{"formula": "gaseous MoCl4Br⁺", "case": "singlet, cation of: bromotetrachloromolybdenum", "xc": "ωB97M-V//ωB97X-D3(BJ)", "electronic energy difference (triplet minus singlet) [eV]": 0.38}